DFT-HSE06 predicts that Ba2SrCdS4 [P2/m] has a mean electron mass of 0.25 m_e.

MS2 gives tetragonal K2 Na2 S1 Se1 [P4mm, #99] a theoretical band gap of 2.84 eV.

DFT-PBEsol gives hexagonal Na3 P2 Sb1 Sr3 [P-62m, #189] a bulk modulus of 37 GPa.

PET-OMat-S (machine-learned potential) predicts that tetragonal Au2 Mo1 Ni1 [P4mm, #99] has an energy of formation of 0.06 eV/atom.

r2SCAN+D3(BJ)-ATM gives Zn2SnTe4 [P-42m] an energy of formation of -0.36 eV/atom.

vdW-DF3-opt1 gives As4Se3 [R-3m] (at 3 GPa) a lowest optical phonon at the zone centre (negative if imaginary) of 50.45 cm⁻¹.

DFT-r2SCAN predicts that TiMoRu6 [P4/mmm] has an energy of formation of -0.11 eV/atom.

PBEsol+SOC gives L12 Pt3Ge [Pm-3m] a density of states within about 0.2 eV of the Fermi level of 0.394 states/eV per atom.